First-principles data

Formula	Space group	System	Method	Remark	Highest Γ-point phonon frequency [cm^-1]
GeSe2	I-42d	+1.5% uniaxial strain along [001]	DFT (PBE)	without LO-TO splitting	282